DFT results

Calculations on a neutral zinc self-interstitial in GeSr4Zn3 (Pmm2) (32-atom cell, chemical potentials of the pure elements) with PET-OMAD-S (machine-learned potential) yield an E_f of 0.45 eV. With HISS, we obtain for a BRh2Zn(110) slab (Cmcm) (thickness t = 8.4 Å) a calculated band-gap energy of 0.00 eV. Calculations on Pt substituting for Pd (next to 5 Mn and 9 Pd) in Mn2Pd3 (I4/mmm) (6.67% Pt) with PBEsol (remark: not the ground state; doubtful: the cells may differ in a second way, such as a distortion that only some of them made, so their differences needn't come from the stated change) yield a N(E) within ~0.4 eV of EF of 0.579 states/eV per atom and a spin polarization P close to the Fermi level of -1.03 %. With PBEsol, we obtain for a Ni4Pd(001) slab (C2/m) (thickness t = 15.9 Å) a N(E) within ~0.2 eV of EF of 1.704 states/eV per atom, a spin polarization P close to the Fermi level of -80.10 % and a highest spin moment of any atom of 0.787 μB. With r²SCAN, we obtain for a Bi2SeTe2(010) slab (P2_1/m) (thickness t = 4.3 Å) a surface energy σ of 0.16 J m-2. Calculations on a neutral indium antisite on the tellurium site (site 3 of 5) in a sheet of InSb5Se4Te5 (calculated in a cell of 30 atoms) with PBEsol (remark: doubtful) yield a work function Φ of 4.28 eV. Calculations on Pt5Cu (P4/mmm) with r²SCAN yield an a-axis lattice constant of 2.768 Å and a c-axis lattice parameter of 11.50 Å. Calculations on an Al3Cu2HfNiSc2(010) slab (Amm2) (thickness t = 17.9 Å) with PBEsol yield a work function Φ of 3.62 eV.